With r²SCAN, we obtain for Sc3Mn2PdGe3 (space group Amm2, orthorhombic) a log-log slope of magnetic moment versus volume of 0.63 and a bulk modulus (K) of 103 GPa.

Calculations on Ag2Mn3O8 (space group C2/m, monoclinic) with r2SCAN+U yield a log-log slope of magnetic moment versus volume of 0.58 and a bulk modulus (K) of 133 GPa.

Calculations on HfCoRh4Zn2 (space group P4/mmm, tetragonal) with r²SCAN yield a log-log slope of magnetic moment versus volume of 0.48 and a bulk modulus (K) of 203 GPa.

With r2SCAN+U, we obtain for Sr4NiRu3O12 (space group Im-3m, cubic) a log-log slope of magnetic moment versus volume of 0.51 and a bulk modulus (K) of 167 GPa.